At the LAK ΔSCF on r²SCAN geometries level, an added N atom (bonded to 2 Ti at 1.78 to 1.96 Å and 1 Hf at 2.05 Å; 1.5 Å into the monoclinic HfO2(010) from the electrode's outer plane) at N on O's site (1.5 Å into the monoclinic HfO2(010) from the electrode's outer plane) in a stack of MIM structure with a monoclinic HfO2(010) dielectric, TiN(001) electrodes and 7.5 × 10¹⁴ cm⁻² of excess O (remark: atoms' shifts narrowly missed their lab check; one small model of the interface; includes a wider rearrangement of the stack) shows a N 1s core-electron binding energy (CEBE) from the Fermi level, with one-line calibration to experiment of 395.31 eV and a shift in the nitrogen 1s binding energy from its average in the interior of the electrode in the structure without the defect of -1.69 eV.
According to r²SCAN ΔSCF on r²SCAN+rVV10 geometries, an N atom (bonded to 2 C and Mo; accepting an H bond from O) of intact adsorbed Mo(NMe2)4 on amorphous HfO2 with 6.7 OH groups/nm² (coverage 0.84 × 10¹⁴ cm⁻²) (remark: its lab check passed, but had no case like this; one small patch, and a learned potential made the glass; a lower magnetic state wasn't used; at best metastable, as a reacted form is lower) has a N 1s binding energy (referenced to the vacuum level of the adsorbate-free surface, calibrated to one measured line) of 402.19 eV.
According to HSE06 ΔSCF on r²SCAN+rVV10 geometries, an N atom (in C10H24N3O3W; bonded to 2 C and W) of the adsorbed product of the step O-W(NtBu)2(NMe2)* + O3 → O-W(NtBu)2(NMeCH2-OOOH)* (earlier: W(NtBu)2(NMe2)2 binds at O-H and loses NMe2 as HNMe2) on SiO2(101) (α-cristobalite, single SiOH: 4.9 nm⁻²) (coverage 0.61 × 10¹⁴ cm⁻²) (remark: its lab check passed, but had no case like this; the product may have lower forms) has a N 1s binding energy (referenced to the vacuum level of the adsorbate-free surface, calibrated to one measured line) of 404.27 eV.
According to r²SCAN ΔSCF on r²SCAN+rVV10 geometries, an N atom (in C6H16HfN2; bonded to 2 C and Hf, and to Zr of the surface) of the adsorbed product of the step O-H* + O-Hf(NEtMe)3* → (O)2Hf(NEtMe)2* + HNEtMe (earlier: Hf(NEtMe)4 binds at O-H and loses NEtMe as HNEtMe) on hydroxylated monoclinic ZrO2(-111), with 4.5 bridging OH per nm² (coverage 0.75 per nm²) (remark: its lab check passed, but had no case like this; the product may have lower forms) has a N 1s binding energy (referenced to the vacuum level of the adsorbate-free surface, calibrated to one measured line) of 402.45 eV.
According to PBEsol ΔSCF on r²SCAN geometries, an added N atom (bonded to 3 Al at 1.81 to 1.90 Å and 1 Ti at 2.06 Å; 2.1 Å into the amorphous Al2O3 from the electrode's outer plane) at N on O's site (2.1 Å into the amorphous Al2O3 from the electrode's outer plane) in a stack of amorphous Al2O3 between TiN(001) electrodes (remark: atoms' shifts narrowly missed their lab check; one small model of the interface; the stack has a lower, rebuilt form) has a N 1s core-electron binding energy (CEBE) from the Fermi level, with one-line calibration to experiment of 396.53 eV, a shift in the nitrogen 1s binding energy from its average in the interior of the electrode in the structure without the defect of -0.83 eV, an initial-state contribution to the N 1s core-level shift relative to the mean line position inside the electrode without the defect of -1.80 eV and a screening contribution to the N 1s binding-energy shift, referenced to the average inside the electrode of the defect-free stack of 0.97 eV.
According to HSE06 ΔSCF on r²SCAN+rVV10 geometries, an N atom (in Cl2H3N2Si; bonded to H, N and Si) of the adsorbed product of the step N-SiCl3* + N2H4 → N-SiCl2(NHNH2)* + HCl (earlier: SiCl4 binds at N-H and loses Cl as HCl) on β-Si3N4(0001) (6.0 NH2/nm², 6.0 NH/nm²) (coverage 0.67 × 10¹⁴ cm⁻²) (remark: its lab check passed, but had no case like this; the product may have lower forms) has a N 1s binding energy (referenced to the vacuum level of the adsorbate-free surface, calibrated to one measured line) of 404.00 eV and a XPS chemical shift of N 1s from the substrate component of 3.56 eV.
At the RPBE ΔSCF on r²SCAN+rVV10 geometries level, a surface N atom (bonded to 5 Ti, and to Si of the adsorbate; 0.3 Å above the adsorbate-free surface's top heavy atom) beside intact adsorbed SiMe2Cl2 on pristine TiN(100) (coverage 0.86 × 10¹⁴ cm⁻²) (remark: its lab check passed, but had no case like this; partly dissociated, with a bond stretched by over 18%; at best metastable, as a reacted form is lower) shows an E_B(N 1s) (E_F = 0, calibrated to one experimental line) of 397.51 eV and a XPS chemical shift of N 1s from the substrate component of 0.29 eV.